Calculated properties

monoclinic Tl2SmTbS4 in P2/m, #10 by r2SCAN+rVV10 → volume per atom 26 Å^3/atom
tetragonal VMn2Co5 in I4/mmm, #139 by DFT (r2SCAN) → average V Bader charge 1.01 e, average Mn Bader charge 0.44 e, average Co Bader charge -0.38 e
HfRuGa2 in P21/m by DFT (r2SCAN) → bare intraband plasma frequency ħω_p 3.85 eV, lowest unscreened intraband plasma energy over electric-field directions 2.70 eV, energy of the lowest-lying plasmon 18.31 eV, total solar absorptance of an opaque surface 45 %, T_vis of a 10 nm film 23 %, width of the hyperbolic frequency range 0.00 eV
WAl6 in Cmcm by DFT (r2SCAN) → ε2 at 3 eV excluding the intraband (Drude) term 30, ε2 at 5 eV excluding the intraband (Drude) term 11
orthorhombic MgNi2Ga3 in Cmcm, #63 by DFT (r2SCAN) → DOS(EF) 0.40 per eV per atom
tetragonal Sc3Rh2Zn in P4/mmm, #123 by DFT (r2SCAN) → ε2 at 0.5 eV excluding the intraband (Drude) term 55, ε2 at 0.75 eV excluding the intraband (Drude) term 23, ε2 at 1 eV excluding the intraband (Drude) term 30, ε2 at 1.25 eV excluding the intraband (Drude) term 27, ε2 at 1.5 eV excluding the intraband (Drude) term 18, ε2 at 2 eV excluding the intraband (Drude) term 12
tetragonal Ca3AgAu2 in P4/mmm, #123 by DFT (r2SCAN) → DOS at EF with SOC 0.66 per eV per atom
KCuThSe2S in Cmcm by r2SCAN+rVV10 → energy offset between the first and second valence bands 0.00 eV
tetragonal Y2MnNi4P3 in P-4m2, #115 by DFT (r2SCAN) → d ln μ/d ln V of the magnetic moment μ 0.50, B 146 GPa
monoclinic Y4AuAsTe2 in P2/m, #10 by r2SCAN+rVV10 → volume per atom 27 Å^3/atom
triclinic C7H5NO5 in P-1, #2 by r2SCAN+rVV10 → n-type DOS effective mass 7.8 m0, conduction band effective density of states Nc at 300 K 5.4e+20 cm^-3, energy of the next conduction band above the lowest one 0.01 eV, hole effective mass mh* 4.3 m0, density of states effective mass of holes 4.0 m0, valence-band effective DOS at 300 K 2e+20 cm^-3
orthorhombic Sc2Pd7Au3 in Fmmm, #69 by DFT (r2SCAN) → DOS(EF) 0.31 per eV per atom